With DD-r2SCANH with spin-orbit coupling, we obtain for Ba2La2Se5 in Cmce a DD-r²SCANH E_g(min. direct) − E_g(fundamental) of 0.03 eV.
Calculations on Na4PbSi2Se6 in C2 with DD-r2SCANH with spin-orbit coupling yield a DD-r²SCANH E_g(min. direct) − E_g(fundamental) of 0.32 eV.
With DD-r2SCANH with spin-orbit coupling, we obtain for BiAlB2O6 in #5 a DD-r²SCANH E_g(min. direct) − E_g(fundamental) of 0.23 eV.
With DD-r2SCANH, we obtain for CaLi2SiO4 in #121 a DD-r²SCANH E_g(min. direct) − E_g(fundamental) of 0.50 eV.
With DD-r2SCANH with spin-orbit coupling, we obtain for Cd4Se3S in #25 a DD-r²SCANH E_g(min. direct) − E_g(fundamental) of 0.00 eV.
With DD-r2SCANH with spin-orbit coupling, we obtain for sulvanite Cu3NbSe4 in P-43m a DD-r²SCANH E_g(min. direct) − E_g(fundamental) of 0.50 eV.
With DD-r2SCANH with spin-orbit coupling, we obtain for AlGaCu2O4 in #164 a DD-r²SCANH E_g(min. direct) − E_g(fundamental) of 1.02 eV.
Calculations on Sr2BaO3 in #164 with DD-r2SCANH with spin-orbit coupling yield a DD-r²SCANH E_g(min. direct) − E_g(fundamental) of 0.00 eV.